{"compound": "RuAgCu2", "space_group": "I-4m2", "method": "PBEsol", "C12 [GPa]": 183.2, "C13 [GPa]": 159.6, "C33 [GPa]": 225.4, "C44 [GPa]": 78.81, "maximum spin magnetic moment on a single atom [Bohr magnetons]": 0.621, "Drude plasma energy ħω_p averaged over directions [eV]": 2.864}
{"compound": "RhCuAg2", "space_group": "P4/mmm", "method": "PBEsol", "C12 [GPa]": 112.3, "C13 [GPa]": 138.9, "C33 [GPa]": 186.2, "C44 [GPa]": 75.12, "maximum spin magnetic moment on a single atom [Bohr magnetons]": 0.359, "Drude plasma energy ħω_p averaged over directions [eV]": 5.915}